{"formula": "Y4InAlO", "sg": "Cmcm", "xc": "DFT-r2SCAN", "interband contribution to ε2 at 0.5 eV": 24, "interband contribution to ε2 at 0.75 eV": 37, "interband contribution to ε2 at 1 eV": 35, "interband contribution to ε2 at 1.25 eV": 36, "interband contribution to ε2 at 1.5 eV": 21, "interband contribution to ε2 at 2 eV": 13}